First-principles data

monoclinic wolframite-type cupric tungstate (001) in P2/c, 5.0 Å film / DFT-r2SCAN (remark: not the ground state) / magnetic moment per atom: 0.17 μ_B/atom
Pd2Ni in I4/mmm, (001) surface, 10.9 Å film / DFT-r2SCAN / magnetic moment per atom: 0.55 μ_B/atom
cubic elemental iron (Fe) in Fm-3m, (111) face, 9.8 Å film / DFT-r2SCAN (remark: doubtful) / magnetic moment per atom: 2.89 μ_B/atom
tetragonal YbFe4Ge2 in P42/mnm / PBEsol+SOC (remark: 4f moments left out) / magnetic moment per atom: 0.63 μ_B/atom
orthorhombic FeCo6Ni2 (001) in Immm, 10.5 Å film / DFT-PBEsol / magnetic moment per atom: 1.55 μ_B/atom
CoCu4, (0001) surface slab, about 10 Å thick ({111} on the underlying cubic axes), with Ru for the outermost Cu / DFT-PBEsol / magnetic moment per atom: 0.42 μ_B/atom
TiCl3 in C2/c, sheet, 2 layers / DFT (LDA) (remark: doubtful: the smearing may have much effect on the result) / magnetic moment per atom: 0.25 μ_B/atom
hexagonal RhNi3 (0001) in P63/mmc, 4.1 Å film / DFT-PBEsol / magnetic moment per atom: 0.81 μ_B/atom
trigonal Co2NiCu in P3m1 / DFT-HSE06 / magnetic moment per atom: 1.08 μ_B/atom
tetragonal MnFe4Al3 (110) in P4/mmm, 6.0 Å film / DFT-PBEsol / magnetic moment per atom: 0.82 μ_B/atom
TiCo2Al2, (100) surface slab, about 11 Å thick, with Ge for the outermost Al / DFT-HSE06 / magnetic moment per atom: 0.47 μ_B/atom
dhcp FeH in P63/mmc / DFT-HSE06 / magnetic moment per atom: 1.40 μ_B/atom [measured: FeH (ε' (double hcp), P63/mmc): saturation moment per atom = 1.1 μB (0 K, approximate, x about 1)]
monoclinic RbCrCl3 in C2/c / r2SCAN+rVV10 (remark: not the ground state) / magnetic moment per atom: 0.80 μ_B/atom
tetragonal FeRh4ZnPb2 in P4/mmm / vdW-DF-cx / magnetic moment per atom: 0.49 μ_B/atom
tetragonal Pt2Ni5 (101) in I4/mmm, 7.9 Å film / DFT-r2SCAN / magnetic moment per atom: 0.66 μ_B/atom
fergusonite gadolinium orthoniobate / PBEsol+SOC / magnetic moment per atom: 1.16 μ_B/atom